r²SCAN predicts that willemite-II Si3N4 in I-43d (remark: doubtful: it includes the strain energy of another functional's geometry) has an E − E(P31c) of 95.08 meV atom⁻¹. r²SCAN gives Sn<sub>3</sub>N<sub>4</sub> in #220 an E − E(P31c) of 12.90 meV atom⁻¹.